Calculated properties

According to a learned potential, on a structure that it relaxed and DFT didn't, Ta15C13 (Immm, No. 71) (partner: TiN(001), face: (0 0 1)) has a work of adhesion at the interface with TiN(001) by machine-learned force field (MLFF-optimised geometry, not DFT-optimised) of 3.40 J/m².